1. AgMgSn in I4mm, on the lattice of AgInSn: r2SCAN meta-GGA density of states within about 0.2 eV of the Fermi level 0.359 states/eV per atom, Drude plasma energy (mean over directions) 7.845 eV, Drude plasma energy (in the basal plane) 8.223 eV, Drude plasma energy (along c) 7.028 eV, resistivity times mean free path, ρλ (mean over directions) 10.16 10⁻¹⁶ Ω m², resistivity times mean free path, ρλ (in the basal plane) 9.502 10⁻¹⁶ Ω m²
2. W3Ge5As in C2: r2SCAN meta-GGA density of states within about 0.2 eV of the Fermi level 0.311 states/eV per atom
3. Hf5Ni3 in P4/mmm: vdW-DF-cx density of states within about 0.2 eV of the Fermi level 0.913 states/eV per atom
4. MnNi5 in Cmmm, +1.12% shear strain between [100] and [010]: optB86b-vdW density of states within about 0.2 eV of the Fermi level 1.175 states/eV per atom, spin polarisation near the Fermi level -28.88 %, largest spin moment on one atom 3.163 μB
5. Nb3Zn in Pm-3m, on the lattice of Zr3Zn: HSE06 hybrid DFT density of states within about 0.2 eV of the Fermi level 1.321 states/eV per atom, mean Fermi velocity 3.062 10⁵ m/s
6. HfTaAl4 in F-43m: DFT-LDA density of states within about 0.2 eV of the Fermi level 0.430 states/eV per atom
7. YPd2Ge2 in I4/mmm, +0.5% uniaxial strain along [100]: HSE06 hybrid DFT density of states within about 0.2 eV of the Fermi level 0.362 states/eV per atom, energy relative to the unstrained cell 0.130 meV/atom, uniaxial stress, positive in tension 0.661 GPa
8. hexagonal OsB: r2SCAN meta-GGA density of states within about 0.2 eV of the Fermi level 0.239 states/eV per atom, mean Fermi velocity 7.981 10⁵ m/s, shear modulus (Hill average) 231.3 GPa, Young's modulus (Hill average) 576.6 GPa, elastic constant C11 667.8 GPa, elastic constant C12 215.1 GPa
9. PdNi2Sn4 in R-3m: HSE06 hybrid DFT density of states within about 0.2 eV of the Fermi level 0.270 states/eV per atom
10. Sc2Rh3In2 in R-3m: DFT (PBEsol) density of states within about 0.2 eV of the Fermi level 0.496 states/eV per atom, shear modulus (Hill average) 44.92 GPa, Young's modulus (Hill average) 120.8 GPa, elastic constant C11 196.9 GPa, elastic constant C12 100.1 GPa, elastic constant C13 89.48 GPa
11. VAu7 in Fm-3m: vdW-DF-cx density of states within about 0.2 eV of the Fermi level 0.691 states/eV per atom, spin polarisation near the Fermi level 46.07 %, largest spin moment on one atom 2.841 μB
12. PtSe in R3m, +1% biaxial strain in the (0001) plane: r2SCAN+SOC density of states within about 0.2 eV of the Fermi level 0.449 states/eV per atom, energy relative to the unstrained cell 2.209 meV/atom, mean in-plane stress, positive in tension 1.788 GPa